Within HSE06-D3(BJ)//r2SCAN+rVV10, the etch step (*O)3Si(OH) + H2O(g) + H2O(g) → (*O)2Si(OH)2 + *OH + H2O(g) (H2O breaking the Si-O back bond, with a second H2O as the proton's relay) on a-SiO2 (1.4 free OH nm⁻²) (surface Si with pre-reaction bonds to O of 1.62, 1.63, 1.65 and 1.66 Å, of which the 1.66 Å one breaks, lateral cell area 1.45 nm²) (remark: r2SCAN+rVV10 missed its lab check on barriers; one patch of a glass that a learned potential made; one site of one small amorphous model; the barrier may be largely the molecule's release from another site; the surface is metastable, as it has a lower form) is found to have an activation barrier (from the adsorbed state) of 0.48 eV, a transition-state energy (relative to the separated reactants) of -0.84 eV, a reverse barrier (from the adsorbed products) of 1.35 eV and an overall barrier (largest rise from any state to a later one, desorption included) of 0.48 eV.